Calculated properties

According to r²SCAN, an In atom (bonded to 6 O; 2.54 Å from the defect) at interstitial H (charge +1; as a hydroxyl; nearest metals Zn at 2.3 Å, Zn at 2.4 Å, Zn at 2.5 Å, In at 2.5 Å and In at 2.7 Å) in InGaZnO4 in the amorphous phase (remark: not checked against measurements; a learned potential made the glass; without the cell's charged background, about 0.2 eV higher per unit of positive charge; with the core hole its sign may differ) has an initial-state In 1s binding-energy shift (relative to its element's mean in the defect-free film) of -0.01 eV and an initial-state In 1s binding-energy shift (relative to the same atom without the defect) of 0.07 eV.

At the r²SCAN level, an In atom (neighbours O at 2.10, 2.14, 2.18 and 2.27 Å; H at 1.90 Å; nearest metal In at 3.27 Å; 1.9 Å from the defect) at an O vacancy holding one H (charge +1; as H on metal; the missing O was bonded to 3 In; nearest metals In at 2.1 Å, In at 2.2 Å, In at 2.3 Å, In at 3.5 Å and In at 3.8 Å) in non-crystalline In–Ga–Zn oxide with [In]:[Ga]:[Zn] = 10:1:1 (remark: not checked against measurements; a learned potential made the glass; without the cell's charged background, about 0.2 eV higher per unit of positive charge; with the core hole its sign may differ) shows an initial-state In 1s binding-energy shift (relative to its element's mean in the defect-free film) of 0.69 eV and an initial-state In 1s binding-energy shift (relative to the same atom without the defect) of 0.48 eV.

At the r²SCAN level, an In atom (with a share of the trapped electrons; neighbours O at 2.14, 2.27, 2.31 and 2.50 Å; nearest metal In at 2.93 Å; 2.01 Å from the defect) at an O vacancy (charge 0; the missing O was bonded to 2 In and 1 Ga; nearest metals In at 2.0 Å, In at 2.4 Å, Ga at 2.6 Å, Zn at 3.1 Å and In at 3.8 Å) in non-crystalline In–Ga–Zn oxide with [In]:[Ga]:[Zn] = 1:1:2 (remark: not checked against measurements; a learned potential made the glass; with the core hole its sign may differ) shows an initial-state In 1s binding-energy shift (relative to its element's mean in the defect-free film) of 0.31 eV and an initial-state In 1s binding-energy shift (relative to the same atom without the defect) of 0.47 eV.

At the r²SCAN level, an In atom (neighbours O at 2.11, 2.17, 2.17, 2.20 and 2.32 Å; H at 1.88 Å; nearest metal Ga at 3.11 Å; 1.88 Å from the defect) at interstitial H (charge -1; as H on metal; nearest metals In at 1.9 Å, In at 2.1 Å, Ga at 2.2 Å, Zn at 3.0 Å and Zn at 3.1 Å) in non-crystalline In–Ga–Zn oxide with [In]:[Ga]:[Zn] = 5:1:3 (remark: not checked against measurements; a learned potential made the glass; usually not the lowest form at this charge; without the cell's charged background, about 0.2 eV higher per unit of positive charge; with the core hole its sign may differ) shows an initial-state In 1s binding-energy shift (relative to its element's mean in the defect-free film) of -0.08 eV and an initial-state In 1s binding-energy shift (relative to the same atom without the defect) of -0.44 eV.

According to r²SCAN, an In atom (bonded to 5 O; 3.58 Å from the defect) at an O vacancy (charge +2; the missing O was bonded to 1 In and 2 Ga; nearest metals Ga at 2.1 Å, In at 2.3 Å, Ga at 2.8 Å, In at 3.4 Å and Ga at 3.4 Å) in amorphous oxide of In and Ga in the atomic ratio 3:1 (remark: not checked against measurements; a learned potential made the glass; includes a lasting rearrangement of the glass; without the cell's charged background, about 0.2 eV higher per unit of positive charge; with the core hole its sign may differ) has an initial-state In 1s binding-energy shift (relative to its element's mean in the defect-free film) of 0.38 eV and an initial-state In 1s binding-energy shift (relative to the same atom without the defect) of -0.02 eV.

At the r²SCAN level, an In atom (with a share of the trapped electrons; neighbours O at 2.14, 2.28 and 2.31 Å; nearest metal In at 3.00 Å; 2.92 Å from the defect) at an O vacancy holding one H (charge -1; as H on metal; the missing O was bonded to 4 In; nearest metals In at 1.9 Å, In at 2.4 Å, In at 2.7 Å, In at 2.9 Å and In at 3.5 Å) in non-crystalline In–Ga–Zn oxide with [In]:[Ga]:[Zn] = 2:1:1 (remark: not checked against measurements; a learned potential made the glass; it may ionize in a larger cell; metals trap two of the electrons, and in HSE06 such forms are almost never as stable as charge +1; without the cell's charged background, about 0.2 eV higher per unit of positive charge; with the core hole its sign may differ) shows an initial-state In 1s binding-energy shift (relative to its element's mean in the defect-free film) of 0.20 eV and an initial-state In 1s binding-energy shift (relative to the same atom without the defect) of -0.08 eV.

At the r²SCAN level, an In atom (bonded to 4 O; 3.02 Å from the defect) at an O vacancy (charge +2; the missing O was bonded to 3 In and 1 Zn; nearest metals Zn at 2.5 Å, In at 2.6 Å, In at 2.7 Å, In at 2.7 Å and In at 3.0 Å) in amorphous In-Zn oxide (In:Zn = 5:1) (remark: not checked against measurements; a learned potential made the glass; without the cell's charged background, about 0.2 eV higher per unit of positive charge; with the core hole its sign may differ) shows an initial-state In 1s binding-energy shift (relative to its element's mean in the defect-free film) of 0.49 eV and an initial-state In 1s binding-energy shift (relative to the same atom without the defect) of 0.34 eV.

At the r²SCAN level, an In atom (bonded to 5 O; 3.03 Å from the defect) at interstitial H (charge +1; as a hydroxyl; nearest metals In at 2.5 Å, In at 2.6 Å, In at 2.7 Å, In at 2.8 Å and In at 3.0 Å) in In2O3 in the amorphous phase (remark: not checked against measurements; a learned potential made the glass; without the cell's charged background, about 0.2 eV higher per unit of positive charge; with the core hole its sign may differ) shows an initial-state In 1s binding-energy shift (relative to its element's mean in the defect-free film) of -0.02 eV and an initial-state In 1s binding-energy shift (relative to the same atom without the defect) of -0.09 eV.